Calculations on the gas-phase dissociation RuHF → RuH + F with PBE0-D3(BJ)//ωB97X-D3(BJ) (remark: not checked against measurements; a ground state's spin is unsure) yield a BDE(0 K) of 4.30 eV. With r2SCAN-D4//ωB97X-D3(BJ), we obtain for the gas-phase dissociation Sn(NEtMe)4 → Sn(NEtMe)3 + NEtMe (remark: not checked against measurements) a BDE(0 K) of 1.93 eV.